r2SCAN gives the (Ca_Ga–P_N) defect complex in α-gallium nitride (spin magnetic moments of 1 and 0 μB in charge states +2 and +1, respectively, metastable in charge state +2) (remark: it has rearranged away from the named sites; one charge is never the lowest (negative U); one charge would lose its carrier to a band; such barriers missed their lab check, and real ones can be far lower) a classical capture barrier from the configuration-coordinate curves (hole capture at charge +1) of 0.38 eV.
HSE06 gives the (Al_Hf–V_O) defect complex in monoclinic hafnium oxide (O site, CN = 4 (Hf), d_avg = 2.20 Å, M = 0 μB (q = -1), 1 μB (q = -2)) (remark: the pair isn't bound at some charges; such barriers missed their lab check, and real ones can be far lower) a classical capture barrier from the configuration-coordinate curves (electron capture at charge -1) of 0.14 eV.
HSE06 predicts that Ga_Ti in rutile titanium dioxide (space group P42/mnm) (spin state with total moment 2 μB for defect charge +1 and 1 μB for defect charge 0) (remark: depends on the cell's size; from an extrapolated curve; such barriers missed their lab check, and real ones can be far lower) has a classical capture barrier from the configuration-coordinate curves (electron capture at charge +1) of 0.79 eV and a Marcus capture barrier (electron capture at charge +1) of 0.68 eV.
r2SCAN gives Sn on Y's site in cubic Y2O3 (space group Ia-3) (on the Y site with 6 O neighbours at a mean 2.28 Å, net spin 1 μB at charge -2 and 0 μB at charge -3) (remark: one charge is never the lowest (negative U); such barriers missed their lab check, and real ones can be far lower) a classical capture barrier from the configuration-coordinate curves (electron capture at charge -2) of 0.16 eV and a Marcus capture barrier (electron capture at charge -2) of 0.16 eV.
r2SCAN predicts that a vacancy of Zn in ZnTe (space group F-43m) (net spin 0 μB at charge 0 and 1 μB at charge -1) (remark: the spin is unsure; one vibration describes it poorly; one charge would lose its carrier to a band; from an extrapolated curve; such barriers missed their lab check, and real ones can be far lower) has a classical capture barrier from the configuration-coordinate curves (hole capture at charge -1) of 0.49 eV.
r2SCAN gives the (V_Si–H_i) defect complex in 4H-silicon carbide (Si_h site, net magnetic moment 2 μB at q = -1 and 1 μB at q = -2, not the lowest-energy form but a metastable one at q = -2) (remark: the spin is unsure; from an extrapolated curve; such barriers missed their lab check, and real ones can be far lower) a classical capture barrier from the configuration-coordinate curves (electron capture at charge -1) of 0.16 eV.
r2SCAN predicts that the (Zn_Ga–V_Ga) defect complex in IGZO (InGaZnO4) (space group P2/m) (cation-ordered cell, M = 2 μB at charge 0, M = 1 μB at charge -1) (remark: the carrier changes its orbital on the way; from an extrapolated curve; such barriers missed their lab check, and real ones can be far lower) has a classical capture barrier from the configuration-coordinate curves (electron capture at charge 0) of 0.01 eV.
HISS predicts that B on Si's site next to O on N's site in beta-Si3N4 (space group P63/m) (on the N site with 3 Si neighbours at a mean 1.74 Å, net spin 1 μB at charge -1 and 0 μB at charge -2, in a metastable form at charge -1) (remark: one charge is never the lowest (negative U); the pair isn't bound at some charges; from an extrapolated curve; such barriers missed their lab check, and real ones can be far lower) has a classical capture barrier from the configuration-coordinate curves (hole capture at charge -2) of 1.60 eV.
HISS predicts that V_Zr in zircon (ZrSiO4) (spin state with total moment 1 μB for defect charge -3 and 0 μB for defect charge -4) (remark: one charge is never the lowest (negative U); the carrier changes its orbital on the way; from an extrapolated curve; such barriers missed their lab check, and real ones can be far lower) has a classical capture barrier from the configuration-coordinate curves (hole capture at charge -4) of 0.13 eV.
HSE06 predicts that a vacancy of Ga next to interstitial H in β-Ga2O3 (space group C2/m) (on the Ga site with 4 O neighbours at a mean 1.84 Å, net spin 1 μB at charge -1 and 0 μB at charge -2, in a metastable form at charge -2) (remark: such barriers missed their lab check, and real ones can be far lower) has a classical capture barrier from the configuration-coordinate curves (electron capture at charge -1) of 0.09 eV and a Marcus capture barrier (electron capture at charge -1) of 0.10 eV.
DD-r²SCAN gives Ni_Si in sinoite (disilicon dinitride oxide) (spin state with total moment 5 μB for defect charge +1 and 4 μB for defect charge 0) (remark: the spin is unsure; from an extrapolated curve; such barriers missed their lab check, and real ones can be far lower) a classical capture barrier from the configuration-coordinate curves (hole capture at charge 0) of 0.05 eV.
r2SCAN predicts that Ni_Zr in monoclinic zirconia (space group P21/c) (spin state with total moment 1 μB for defect charge +1 and 2 μB for defect charge 0) (remark: the same atoms are lower as another defect; the spin is unsure; a lower electronic state was found; the host also self-traps holes; such barriers missed their lab check, and real ones can be far lower) has a classical capture barrier from the configuration-coordinate curves (hole capture at charge 0) of 0.02 eV and a Marcus capture barrier (hole capture at charge 0) of 0.02 eV.
HSE06 gives C on O's site next to a vacancy of O in α-Al2O3 (space group R-3c) (net spin 0 μB at charge 0 and 1 μB at charge -1) (remark: a lower electronic state was found; such barriers missed their lab check, and real ones can be far lower) a classical capture barrier from the configuration-coordinate curves (electron capture at charge 0) of 0.53 eV, a Marcus capture barrier (electron capture at charge 0) of 0.54 eV and a Marcus capture barrier (hole capture at charge -1) of 2.28 eV.
HSE06 predicts that Sb_Al in rhombohedral lanthanum aluminate (spin state with total moment 1 μB for defect charge +1 and 0 μB for defect charge 0) (remark: one charge is never the lowest (negative U); such barriers missed their lab check, and real ones can be far lower) has a classical capture barrier from the configuration-coordinate curves (electron capture at charge +1) of 0.01 eV, a Marcus capture barrier (electron capture at charge +1) of 0.00 eV, a classical capture barrier from the configuration-coordinate curves (hole capture at charge 0) of 1.41 eV and a Marcus capture barrier (hole capture at charge 0) of 0.71 eV.
HSE06 gives a Zn atom occupying a B lattice site in c-boron nitride (net spin 1 μB at charge 0 and 0 μB at charge -1) (remark: from an extrapolated curve; such barriers missed their lab check, and real ones can be far lower) a classical capture barrier from the configuration-coordinate curves (hole capture at charge -1) of 0.24 eV.
r2SCAN predicts that Tc_Ti in tetragonal strontium titanate (space group I4/mcm) (spin state with total moment 2 μB for defect charge +1 and 3 μB for defect charge 0) (remark: the carrier changes its orbital on the way; depends on the cell's size; may include a distortion of the host itself; from an extrapolated curve; such barriers missed their lab check, and real ones can be far lower) has a classical capture barrier from the configuration-coordinate curves (hole capture at charge 0) of 0.04 eV.
DD-r²SCAN predicts that Tc_Sn in rutile tin dioxide (space group P42/mnm) (spin state with total moment 1 μB for defect charge +2 and 2 μB for defect charge +1) (remark: such barriers missed their lab check, and real ones can be far lower) has a classical capture barrier from the configuration-coordinate curves (electron capture at charge +2) of 1.35 eV, a Marcus capture barrier (electron capture at charge +2) of 1.26 eV, a classical capture barrier from the configuration-coordinate curves (hole capture at charge +1) of 0.03 eV and a Marcus capture barrier (hole capture at charge +1) of 0.03 eV.
r2SCAN predicts that the (Se_As–V_As) defect complex in zinc blende gallium arsenide (spin state with total moment 0 μB for defect charge 0 and 1 μB for defect charge -1) (remark: one charge is never the lowest (negative U); the same atoms are lower as another defect; it has rearranged away from the named sites; one vibration describes it poorly; such barriers missed their lab check, and real ones can be far lower) has a classical capture barrier from the configuration-coordinate curves (electron capture at charge 0) of 0.16 eV.
HISS gives the (Hf_Si–F_i) defect complex in alpha-quartz silica (space group P3221) (spin magnetic moments of 1 and 0 μB in charge states 0 and -1, respectively, metastable in charge state 0) (remark: such barriers missed their lab check, and real ones can be far lower) a classical capture barrier from the configuration-coordinate curves (electron capture at charge 0) of 1.83 eV and a Marcus capture barrier (hole capture at charge -1) of 0.01 eV.
DD-r²SCAN gives P on S's site in zinc-blende ZnS (space group F-43m) (net spin 0 μB at charge +3 and 1 μB at charge +2) (remark: it has rearranged away from the named sites; one charge is never the lowest (negative U); one vibration describes it poorly; such barriers missed their lab check, and real ones can be far lower) a classical capture barrier from the configuration-coordinate curves (hole capture at charge +2) of 0.61 eV.
DD-r²SCAN gives As on Si's site next to Te on Si's site in diamond cubic Si (space group Fd-3m) (net spin 1 μB at charge +2 and 0 μB at charge +1) (remark: it has rearranged away from the named sites; the pair isn't bound at some charges; one vibration describes it poorly; such barriers missed their lab check, and real ones can be far lower) a classical capture barrier from the configuration-coordinate curves (hole capture at charge +1) of 0.07 eV and a Marcus capture barrier (hole capture at charge +1) of 0.05 eV.
HISS predicts that N_O in HZO (HfZrO4) (space group Pc) (2Hf+1Zr-coordinated O site (mean 2.11 Å), net spin polarization 1 μB in the 0 charge state and 0 μB in the -1 charge state, -1 state taken in its metastable configuration) (remark: one charge is never the lowest (negative U); such barriers missed their lab check, and real ones can be far lower) has a classical capture barrier from the configuration-coordinate curves (electron capture at charge 0) of 1.05 eV and a Marcus capture barrier (electron capture at charge 0) of 0.90 eV.
r2SCAN predicts that V_O in wurtzite beryllium oxide (spin state with total moment 1 μB for defect charge +1 and 0 μB for defect charge 0) (remark: such barriers missed their lab check, and real ones can be far lower) has a classical capture barrier from the configuration-coordinate curves (electron capture at charge +1) of 1.89 eV, a Marcus capture barrier (electron capture at charge +1) of 1.61 eV, a classical capture barrier from the configuration-coordinate curves (hole capture at charge 0) of 0.33 eV and a Marcus capture barrier (hole capture at charge 0) of 0.32 eV.
HISS gives Ga on Zn's site next to a vacancy of O in wurtzite ZnO (space group P63mc) (net spin 0 μB at charge +3 and 1 μB at charge +2, in a metastable form at charge +3) (remark: one charge is never the lowest (negative U); the pair isn't bound at some charges; such barriers missed their lab check, and real ones can be far lower) a classical capture barrier from the configuration-coordinate curves (hole capture at charge +2) of 0.02 eV.